OH-functionalized Si(111) surface with one group bonded to each top-layer Si, band of the Si-O stretch of OH bonded to Si (5 modes per cell) at the reacting site before the step O-H* + MoO2Cl2 → O-MoO2Cl* + HCl, 1.2 nm² per periodic cell by rev-vdW-DF2 (remark: an idealized termination) → intensity-weighted centroid of the harmonic frequencies 798 cm-1
diamond (111) slab with every top-layer C capped by a single H, band of the rock of CH3 bonded to N (mixed with the antisymmetric N-C stretch of CH3 bonded to N; the 3rd highest in wavenumber of 4 such; 6 modes per cell) at the reacting site after the step C-H* + Hf(NMe2)4 → C-Hf(NMe2)3* + HNMe2, 0.9 nm² per periodic cell by rev-vdW-DF2 (remark: the product may have lower forms) → intensity-weighted centroid of the harmonic frequencies 1045 cm-1
α-cristobalite SiO2(101) with 4.9 single silanols per nm², band of the Hf-O stretch of OH bonded to Ga and Hf (mixed with the skeletal bend at Ga bonded to two C and two O; one mode per cell) at the reacting site after the step Hf-O-H* + GaMe3 → Hf-O-GaMe2* + CH4 (earlier: HfCl4 binds at O-H and loses Cl as HCl, then H2O replaces the grafted group's Cl with OH, releasing HCl (three times)), 1.6 nm² cell by rev-vdW-DF2 (remark: such values missed their lab check in r2SCAN+rVV10; the product may have lower forms) → harmonic vibrational frequency 535 cm-1
w-AlN, carbon substituting for aluminum (CAl), charge 0, Cs symmetry, local vibrational mode: the highest of 3 by RPBE at r2SCAN's lattice → harmonic frequency 982 cm-1
bare Ru(0001) surface, band of the Ru-O stretch of O bonded to C and Ru (2 modes per cell) at the reacting site before the step W(CO)5* → W(CO)4* + CO* (earlier: W(CO)6 dissociates at its bond to CO), 1.0 nm² per periodic cell by rev-vdW-DF2 (remark: such values missed their lab check in r2SCAN+rVV10) → intensity-weighted centroid of the harmonic frequencies 315 cm-1
otherwise H-covered 3C-SiC(001)-2×1, band of the Si-H stretch of SiH bonded to two C and Si (one mode per cell) beside the reacting site before the step C2H2(g) → C2H2* (at the two atoms of one dimer (bare Si and bare Si)), 1.5 nm² cell by rev-vdW-DF2 → harmonic vibrational frequency 2141 cm-1
β-Si3N4(0001) covered with NH2 (6.0 nm⁻²) and NH (6.0 nm⁻²), band of the antisymmetric N-H stretch of weakly hydrogen-bonded NH2 bonded to Si (one mode per cell) at the reacting site after the step N-H* + Hf(NMe2)4 → N-Hf(NMe2)3* + HNMe2, 1.5 nm² per periodic cell by GGA-PBEsol (remark: such values missed their lab check in r2SCAN+rVV10; the product may have lower forms) → harmonic vibrational frequency 3503 cm-1
OH-terminated amorphous InGaZnO4 (6.9 OH nm⁻²), band of the bend of OH bonded to Al and In (the higher in wavenumber of 2 such; one mode per cell) at the reacting site before the step O-H* + O-AlCl2* → (O)2AlCl* + HCl (earlier: AlCl3 monomer binds at O-H and loses Cl as HCl), 1.2 nm² per periodic cell by rev-vdW-DF2 (remark: such values missed their lab check in r2SCAN+rVV10; one small patch, and a learned potential made the glass; other bonds also changed, which the equation doesn't show) → harmonic vibrational frequency 1169 cm-1
hydroxylated (001)-oriented monoclinic ZrO2 surface with 7.5 × 10¹⁴ bridging OH/cm², band of the rock of CH3 bonded to Si (mixed with the antisymmetric Si-C stretch of CH3 bonded to Si; the 2nd highest in wavenumber of 3 such; 2 modes per cell) at the reacting site after the step O-H* + SiMe3(NMe2) → O-SiMe3* + HNMe2, 1.1 nm² per periodic cell by GGA-PBEsol (remark: such values missed their lab check in r2SCAN+rVV10; the product may have lower forms) → intensity-weighted centroid of the harmonic frequencies 737 cm-1
bare Mo(110), band of the C-O stretch of O bonded to C and two Mo (the lower in wavenumber of 2 such; one mode per cell) at the reacting site after the step W(CO)6 → W(CO)5* + CO*, 1.1 nm² cell by GGA-PBEsol (remark: such values missed their lab check in r2SCAN+rVV10; the product may have lower forms) → harmonic vibrational frequency 1078 cm-1
bixbyite Y2O3, aluminum–vacancy defect pair (AlY–VO), charge 0, C1 symmetry, local vibrational mode: the only one found about its light atoms, mostly of atoms other than the defect's Al by PBEsol at r2SCAN's lattice (remark: its lab check passed, but had no case like this; may lie within the host's longitudinal optical band) → harmonic frequency 597 cm-1
2H-MoS2 [P63/mmc], C on S's site next to a vacancy of S, 2H polytype, at the measured lattice, charge 0, C3v symmetry, local vibrational mode: the 2nd highest of 2 by r²SCAN → harmonic frequency 534 cm-1, vibrational frequency in the harmonic approximation with the defect's C labelled as ¹³C rather than ¹²C 519 cm-1
hydroxylated monoclinic HfO2(-111), with 2.3 terminal OH and 2.3 bridging OH per nm², band of the C-C stretch of CH bonded to two C and Hf (mixed with the bend of CH bonded to two C and Hf; the higher in wavenumber of 2 such; 4 modes per cell) at the reacting site after the step O-H* + HfCp2Cl2 → O-Hf(C5H5)2Cl* + HCl, 1.3 nm² cell by GGA-PBEsol (remark: such values missed their lab check in r2SCAN+rVV10; the product may have lower forms) → intensity-weighted centroid of the harmonic frequencies 1377 cm-1
tetragonal rutile SnO2, gallium–nitrogen defect pair (GaSn–NO), charge +4, C1 symmetry, local vibrational mode: the 2nd highest of 4 found about its light atoms, an asymmetric O-N-O stretch by HSE06 at r2SCAN's lattice (remark: its lab check passed, but had no case like this) → harmonic frequency 1278 cm-1
bare InP(110), band of the rock of CH3 bonded to Si (the 2nd highest in wavenumber of 4 such; 2 modes per cell) at the reacting site after the step SiMe3(NMe2) → SiMe3* + NMe2*, 1.5 nm² cell by rev-vdW-DF2 (remark: the product may have lower forms) → intensity-weighted centroid of the harmonic frequencies 824 cm-1
sphalerite-type ZnS(110) with a 2:1 mix of molecular and dissociated (SH + H) H2S, totaling one molecule per surface Zn, band of the S-H stretch of SH bonded to Hf and Zn (2 modes per cell) at the reacting site after the step S-H* + HfCl4 → S-HfCl3* + HCl, 1.2 nm² per periodic cell by r2SCAN+rVV10 (remark: the product may have lower forms) → intensity-weighted centroid of the harmonic frequencies 2669 cm-1, anharmonic vibrational frequency in the Morse approximation 2563 cm-1, harmonic vibrational frequency upon H-to-D isotopic substitution 1916 cm-1
wurtzite GaN [P63mc], interstitial Li, charge +1, C3v symmetry, local vibrational mode: the highest of 2, 2-fold degenerate, in a phonon gap by r²SCAN (remark: its lab check passed, but had no case like this) → harmonic frequency 519 cm-1
hydroxyl-terminated α-Al2O3(0001) (15.3 μ-OH/nm²), band of the C-C stretch of CH bonded to two C and Ru (mixed with the bend of CH bonded to two C and Ru; scissor of CH2 bonded to two C; one mode per cell) at the reacting site after the step Ru(chd)(CO)3 → Ru(chd)(CO)2* + CO (chd = 1,3-cyclohexadiene), 1.4 nm² per periodic cell by r2SCAN+rVV10 (remark: such values missed their lab check in r2SCAN+rVV10; the product may have lower forms) → harmonic vibrational frequency 1471 cm-1
adsorbate-free Ge(001)-(2x1), band of the wag of AsH2 bonded to Ge (one mode per cell) at the reacting site after the step AsH3(g) → AsH2* + H* (at the two atoms of one dimer (bare Ge and bare Ge)), 2.6 nm² per periodic cell by rev-vdW-DF2 (remark: the product may have lower forms) → harmonic vibrational frequency 560 cm-1
zinc-blende GaP [No. 216], silicon–vacancy defect pair (SiGa–VGa), charge 0, Cs symmetry, local vibrational mode: the highest of 4, mainly a stretch of P-Si by HSE06 at r2SCAN's lattice (remark: the ground state's spin is unsure) → ω_harm (64-site cell, 1 k-point) 490 cm-1
hexagonal La2O3 [P-3m1], Al on La's site next to interstitial H, charge -1, Cs symmetry, local vibrational mode: the 3rd highest of 7 by PBEsol at r2SCAN's lattice → ω_harm (70-site cell, 1 k-point) 771 cm-1
beta-Ga2O3, calcium–silicon defect pair (CaGa–SiGa), charge 0, at a 6-fold site of Ga and a 4-fold site of Ga, C1 symmetry, local vibrational mode: the 3rd highest of 4, mainly a stretch of O-Si by RPBE at r2SCAN's lattice (remark: its lab check passed, but had no case like this; may lie within the host's longitudinal optical band) → harmonic frequency 840 cm-1